DFT results

Formula & Case & Theory & Remark & q$_B$(reacting O, TS) from Bader charge analysis [e] & q$_B$(reacting H, TS) from Bader charge analysis [e] & q$_B$(reacting N, TS) from Bader charge analysis [e] \\
\hline
monoclinic HfO$_2$(001) after amination to coverages of 3.8 nm⁻² bridging NH$_2$ and 3.8 nm⁻² bridging OH & reaction C6H6N* + H* → aniline at a full inhibitor layer of aniline (bound by aniline + NH2* → C6H6N* + NH3; 3.8 per nm²), 1.06 nm² supercell & r2SCAN+rVV10 & the slab has a lower form & -1.32 & 0.58 & -1.36 \\